gaseous dichlorodioxochromium (CrO2Cl2), Cr atom (bonded to 2 O and 2 Cl), isolated, in vacuum by r2SCAN ΔSCF on r2SCAN+rVV10 geometries (remark: its calibration, in a metal, may not carry over; functionals disagree widely; less sure for a transition metal in a compound) → chromium 2p3/2 ionisation energy referred to the vacuum level and calibrated against one measured line 586.74 eV